initially bare wurtzite ZnO(10-10), after replacing 3.0 O per nm² by 2 Cl each, 1.34 nm² cell by r2SCAN+rVV10 (remark: a rebuilt layer, which a real surface needn't reach; from a provisional projection) → mean Cl-Zn ICOHP for added Cl bonded to 2 Zn -1.79 eV, mean ICOBI per Cl–Zn bond, added Cl with 2 Zn neighbours 0.26
reorganized amorphous InGaZnO4 surface with OH termination after HCl adsorption to a coverage of 6.9 nm⁻², 1.16 nm² cell by r2SCAN+rVV10 (remark: a rebuilt layer, which a real surface needn't reach; from a provisional projection; one patch of a glass that a learned potential made) → average ICOHP between added Cl and its bonded Zn neighbors (1 in all, at least one more than 0.6 Å above it) -1.96 eV, avg. Cl-Zn ICOBI bond order (added Cl bonded to 1 Zn, ≥1 of them over 0.6 Å above it) 0.29